DFT results

r²SCAN+rVV10 run on anatase TiO2(101) fluorinated to 10.3 F per nm², reaction Ti* + 4 F* + 3 HI(g) → Ti vacancy + TiFI3(g) + 3 HF(g) at a top Ti atom (originally bonded to 4 O and 2 F), 1.16 nm^2 surface supercell (remark: this method missed its lab check on which materials etch) finished: overall reaction energy per atom removed = 4.50 eV
rev-vdW-DF2//r²SCAN+rVV10 run on bulk CrF3 in R-3c, etch reaction CrF3(s) + 2 HCl(g) → CrFCl2(g) + 2 HF(g) (remark: only r2SCAN+rVV10 has a lab check's verdict) finished: overall reaction energy per atom removed = 2.47 eV
rev-vdW-DF2//r²SCAN+rVV10 run on GaF3 (bulk) in R-3c, etch reaction GaF3(s) + 2 H2(g) → GaH2F(g) + 2 HF(g) (remark: only r2SCAN+rVV10 has a lab check's verdict) finished: overall reaction energy per atom removed = 3.16 eV
RPBE//r²SCAN+rVV10 run on ZrF4 (bulk) in C2/c, etch reaction ZrF4(s) + 2 CH3COOH(g) → ZrF2(CH3COO)2(g) + 2 HF(g) (remark: only r2SCAN+rVV10 has a lab check's verdict) finished: overall reaction energy per atom removed = 1.07 eV
rev-vdW-DF2//r²SCAN+rVV10 run on SnO2 (bulk) in P42/mnm, etch reaction SnO2(s) + 4 Htfac(g) → Sn(tfac)4(g) + 2 H2O(g) (tfac = trifluoroacetylacetonate) (remark: only r2SCAN+rVV10 has a lab check's verdict) finished: overall reaction energy per atom removed = 0.84 eV
RPBE//r²SCAN+rVV10 run on CoCl2(10-14) with an extra CoCl2 formula unit, reaction Co* + 2 Cl* + 2 THF(g) → CoCl2(THF)2(g) at the added Co atom (originally bonded to 4 Cl), 1.49 nm^2 surface supercell (remark: not checked against measurements; its electronic state is in doubt) finished: overall reaction energy per atom removed = -0.52 eV
rev-vdW-DF2//r²SCAN+rVV10 run on surface-fluorinated monoclinic HfO2(-111) (F coverage: 18.3 atoms/nm²), reaction Hf* + 4 F* + PEt3(g) → Hf vacancy + HfF4(PEt3)(g) at a top Hf atom (originally bonded to 6 F; already out on the surface, 6.3 Å from its lattice site), reconstructed surface, 1.31 nm² cell (remark: not checked against measurements; the surface has many rebuilt forms, and lower ones may exist; the surface is metastable, as it has a lower form) finished: overall reaction energy per atom removed = 1.11 eV
r²SCAN+rVV10 run on SnF4 surface with (001) orientation, reaction Sn* + 4 F* + 4 SiH4(g) → Sn vacancy + SnH4(g) + 4 SiH3F(g) at a top Sn atom (originally bonded to 6 F), 1.65 nm^2 surface supercell (remark: this method missed its lab check on which materials etch) finished: overall reaction energy per atom removed = 1.49 eV
rev-vdW-DF2//r²SCAN+rVV10 run on NiF2(110), reaction Ni* + 2 F* + 2 SiH4(g) → Ni vacancy + NiH2(g) + 2 SiH3F(g) at a top Ni atom (originally bonded to 5 F), 1.20 nm² cell (remark: r2SCAN+rVV10 missed its lab check on which materials etch; another spin state is close in energy; its electronic state is in doubt) finished: overall reaction energy per atom removed = 3.78 eV
r²SCAN+rVV10 run on 6-coordinate surface site on α-AlF3(01-12), reaction Al* + 3 F* + NH3(g) → Al vacancy + AlF3(NH3)(g) at a top Al atom (originally bonded to 6 F), 1.92 nm^2 surface supercell (remark: not checked against measurements) finished: overall reaction energy per atom removed = 3.89 eV
r²SCAN+rVV10 run on bare α-Fe2O3(01-12), reaction Fe* + 3 CH3OH(g) → Fe vacancy holding 3 H + Fe(OCH3)3(g) at a top Fe atom (originally bonded to 5 O), 1.35 nm² cell (remark: this method missed its lab check on which materials etch) finished: overall reaction energy per atom removed = 0.44 eV
r²SCAN+rVV10 run on MgF2 surface with (110) orientation, reaction Mg* + 2 F* + Hacnac(g) → Mg vacancy + MgF(acnac)(g) + HF(g) (acnac = 4-iminopent-2-en-2-olate) at a top Mg atom (originally bonded to 5 F), 1.58 nm^2 surface supercell (remark: this method missed its lab check on which materials etch) finished: overall reaction energy per atom removed = 5.57 eV
r²SCAN+rVV10 run on (100)-oriented δ-ZnCl2 surface, reaction Zn* + 2 Cl* + 2 H(Me2amd)(g) → Zn vacancy + Zn(Me2amd)2(g) + 2 HCl(g) (Me2amd = N,N'-dimethylacetamidinate) at a top Zn atom (originally bonded to 4 Cl), 1.82 nm^2 surface supercell (remark: this method missed its lab check on which materials etch) finished: overall reaction energy per atom removed = 3.82 eV
RPBE//r²SCAN+rVV10 run on LiF (bulk) in Fm-3m, etch reaction LiF(s) + Htfac(g) → Li(tfac)(g) + HF(g) (tfac = trifluoroacetylacetonate) (remark: only r2SCAN+rVV10 has a lab check's verdict) finished: overall reaction energy per atom removed = 1.53 eV
rev-vdW-DF2//r²SCAN+rVV10 run on CuO (bulk) in P21/c, etch reaction CuO(s) + 2 HCl(g) + 2 PMe3(g) → CuCl2(PMe3)2(g) + H2O(g) (remark: only r2SCAN+rVV10 has a lab check's verdict; r2SCAN+rVV10 distorts this crystal's cell) finished: overall reaction energy per atom removed = -2.38 eV
rev-vdW-DF2//r²SCAN+rVV10 run on bulk CuCl in F-43m, etch reaction CuCl(s) + PEt3(g) → CuCl(PEt3)(g) (remark: only r2SCAN+rVV10 has a lab check's verdict) finished: overall reaction energy per atom removed = -0.26 eV
RPBE//r²SCAN+rVV10 run on InF3 (bulk) in R-3c, etch reaction InF3(s) + 2 THF(g) → InF3(THF)2(g) (remark: only r2SCAN+rVV10 has a lab check's verdict) finished: overall reaction energy per atom removed = 0.71 eV
RPBE//r²SCAN+rVV10 run on CuBr (bulk) in F-43m, etch reaction CuBr(s) + Hhfac(g) → Cu(hfac)(g) + HBr(g) (remark: only r2SCAN+rVV10 has a lab check's verdict) finished: overall reaction energy per atom removed = 1.72 eV
r²SCAN+rVV10 run on β-PbF2 (111) surface, reaction Pb* + 2 F* + PMe3(g) → Pb vacancy + PbF2(PMe3)(g) at a top Pb atom (originally bonded to 7 F), 1.35 nm^2 surface supercell (remark: not checked against measurements; the vacancy's form may be peculiar to r2SCAN+rVV10) finished: overall reaction energy per atom removed = 1.79 eV
ωB97M-V//r²SCAN+rVV10 run on β-ZrF4 (100) surface, reaction Zr* + 4 F* + 2 CH3CN(g) → Zr vacancy + ZrF4(CH3CN)2(g) at a top Zr atom (originally bonded to 6 F), 1.54 nm^2 surface supercell (remark: not checked against measurements) finished: overall reaction energy per atom removed = 2.21 eV
rev-vdW-DF2//r²SCAN+rVV10 run on ScF3 (bulk) in Pm-3m, etch reaction ScF3(s) + 2 CH3CN(g) → ScF3(CH3CN)2(g) (remark: only r2SCAN+rVV10 has a lab check's verdict) finished: overall reaction energy per atom removed = 1.45 eV
ωB97M-V//r²SCAN+rVV10 run on BaF2 (bulk) in Fm-3m, etch reaction BaF2(s) + 2 HNMe2(g) → Ba(NMe2)2(g) + 2 HF(g) (remark: only r2SCAN+rVV10 has a lab check's verdict) finished: overall reaction energy per atom removed = 7.62 eV
HSE06-D3(BJ)//r²SCAN+rVV10 run on LaF3 (bulk) in P-3c1, etch reaction LaF3(s) + NH3(g) → LaF2(NH2)(g) + HF(g) (remark: only r2SCAN+rVV10 has a lab check's verdict) finished: overall reaction energy per atom removed = 5.89 eV
HSE06-D3(BJ)//r²SCAN+rVV10 run on ZnF2 (bulk) in P42/mnm, etch reaction ZnF2(s) + en(g) → ZnF2(en)(g) (en = ethylenediamine) (remark: only r2SCAN+rVV10 has a lab check's verdict) finished: overall reaction energy per atom removed = 0.98 eV
r²SCAN+rVV10 run on MnCl2(10-14), reaction Mn* + 2 Cl* + en(g) → Mn vacancy + MnCl2(en)(g) (en = ethylenediamine) at a top Mn atom (originally bonded to 5 Cl), 1.58 nm² cell (remark: not checked against measurements) finished: overall reaction energy per atom removed = 0.87 eV
rev-vdW-DF2//r²SCAN+rVV10 run on fluorinated α-Al2O3(0001), with 10.2 F per nm², reaction Al* + 3 F* + 3 Hacnac(g) → Al vacancy + Al(acnac)3(g) + 3 HF(g) (acnac = 4-iminopent-2-en-2-olate) at a top Al atom (originally bonded to 3 F and 3 O), in a rebuilt form of the surface, 1.37 nm² cell (remark: r2SCAN+rVV10 missed its lab check on which materials etch; the surface has many rebuilt forms, and lower ones may exist) finished: overall reaction energy per atom removed = 3.89 eV
ωB97M-V//r²SCAN+rVV10 run on fluorinated MgO(111), with 13.1 F per nm², reaction Mg* + 2 F* + 2 CH4(g) → Mg vacancy + Mg(CH3)2(g) + 2 HF(g) at a top Mg atom (originally bonded to 3 O and 3 F), 1.22 nm² cell (remark: r2SCAN+rVV10 missed its lab check on which materials etch) finished: overall reaction energy per atom removed = 11.08 eV
ωB97M-V//r²SCAN+rVV10 run on SrF2 (bulk) in Fm-3m, etch reaction SrF2(s) + 2 iPrOH(g) → Sr(OiPr)2(g) + 2 HF(g) (remark: only r2SCAN+rVV10 has a lab check's verdict) finished: overall reaction energy per atom removed = 6.01 eV
ωB97M-V//r²SCAN+rVV10 run on F-covered bixbyite In2O3(111) with 3.4 F atoms per nm², reaction In* + 3 F* + 2 PEt3(g) → In vacancy + InF3(PEt3)2(g) at a top In atom (originally bonded to 3 O and 3 F), 1.78 nm^2 surface supercell (remark: not checked against measurements) finished: overall reaction energy per atom removed = 3.74 eV
rev-vdW-DF2//r²SCAN+rVV10 run on amorphous HfOF2, reaction Hf* + 4 F* + 2 CO(g) → Hf vacancy + HfF4(CO)2(g) at a top Hf atom (originally bonded to 6 F), 1.39 nm² cell (remark: not checked against measurements; one site of one small amorphous model) finished: overall reaction energy per atom removed = 1.75 eV
r²SCAN+rVV10 run on MgCl2 (bulk) in R-3m, etch reaction MgCl2(s) + 2 Hdmae(g) → Mg(dmae)2(g) + 2 HCl(g) (dmae = 2-dimethylaminoethoxide) finished: overall reaction energy per atom removed = 2.96 eV
RPBE//r²SCAN+rVV10 run on CdF2 (bulk) in Fm-3m, etch reaction CdF2(s) + TMEDA(g) → CdF2(TMEDA)(g) (TMEDA = tetramethylethylenediamine) (remark: only r2SCAN+rVV10 has a lab check's verdict) finished: overall reaction energy per atom removed = 0.60 eV